Simulation summary

1. ordered Ta0.375Nb0.625 in #47: PBEsol electronic density of states near the Fermi level (within about 0.4 eV) 1.376 states/eV per atom
2. NbSe2, V_Nb^{0} in a sheet, under +2.4% of biaxial strain in its plane, 36-atom cell: PBE (remark: doubtful) electronic density of states near the Fermi level (within about 0.4 eV) 0.705 states/eV per atom
3. rhombohedral Sb in R-3m, neutral Sb vacancy, under -2% of biaxial strain in the (0001) plane, 32-atom cell: PBE electronic density of states near the Fermi level (within about 0.4 eV) 0.349 states/eV per atom
4. HfNbO4 in #115: PBE (remark: doubtful) electronic density of states near the Fermi level (within about 0.4 eV) 0.519 states/eV per atom